Calculated properties

## amorphous InGaZnO4 (cooled at 3 K/ps), O atom (bonded to 1 In, 1 Ga and 2 Zn; 3.14 Å from the defect) at an O vacancy holding two H (charge +2; as one H on metal and a hydroxyl; the missing O was bonded to 2 In, 1 Ga and 1 Zn; nearest metals Ga at 1.9 Å, Zn at 2.1 Å, In at 2.3 Å, In at 2.5 Å and Zn at 3.3 Å)
r2SCAN results
remark: not checked against measurements; a learned potential made the glass; without the cell's charged background, about 0.2 eV higher per unit of positive charge; with the core hole its sign may differ
initial-state O 1s core-level binding energy shift relative to the O average in the defect-free film: 0.46 eV
initial-state O 1s core-level binding energy shift relative to the same atom in the defect-free structure: 0.47 eV

## OH-terminated amorphous Ta2O5 (4.7 OH nm⁻²), reaction Mo(cht)(CO)3 → Mo(cht)(CO)2* + CO (Mo(cht)(CO)3 = tricarbonyl(cycloheptatriene)molybdenum), supercell area of 1.27 nm²
HSE06-D3(BJ)//r²SCAN+rVV10 results
remark: not checked against measurements; one patch of a glass that a learned potential made; other bonds change too; the slab has a lower form
ΔE, separated reactants → adsorbed products: -0.64 eV
reaction energy including product desorption, relative to the separated reactants: -0.14 eV
energy cost of desorbing the volatile by-product: 0.50 eV